According to DD-r2SCANH, sulfur incorporated on the iodine sublattice in H4NI phase III (1 in 8) has a theoretical E_gap (HOMO-LUMO) of 3.772 eV, a total magnetization of the cell of 1 μ_B and a largest local magnetic moment (spin contribution) of 0.512 μ_B.

At the DD-r2SCANH level, germanium incorporated on the boron sublattice in Li2BF5 (Fddd, orthorhombic) (1 in 4) shows a theoretical E_gap (HOMO-LUMO) of 6.529 eV, a total magnetization of the cell of 1 μ_B and a largest local magnetic moment (spin contribution) of 0.417 μ_B.

At the rVV10 level, antimony incorporated on the selenium sublattice (site 4 of 4) in HfZrS2Se2 (P3m1, trigonal) (1 in 16) (remark: doubtful: the moment doesn't fit the electron count, so bands are partly filled on this k-mesh) shows a theoretical E_gap (HOMO-LUMO) of 0.000 eV.

At the PBEsol level, a neutral Cd vacancy (next to 1 Se and 3 Te) in Cd3Hg2SeTe4 (R3m) (40-atom cell) shows a theoretical E_gap (HOMO-LUMO) of 0.000 eV.

At the PBEsol level, AuCoO2 (P63/mmc, hexagonal) shows a theoretical E_gap (HOMO-LUMO) of 0.087 eV.

At the HSE06+D3(BJ) level, arsenic incorporated on the sulfur sublattice (site 4 of 4) in W3MoS4Se2Te2 (P3m1, trigonal) (1 in 16) shows a theoretical E_gap (HOMO-LUMO) of 0.000 eV.

According to r2SCAN, S substituting for Ge (next to 4 Si) in SiGe (Imm2) (1 in 16) has a theoretical E_gap (HOMO-LUMO) of 0.000 eV.

At the PBEsol level, Ga6PAs4Sb (Cm, monoclinic) shows a theoretical E_gap (HOMO-LUMO) of 0.058 eV.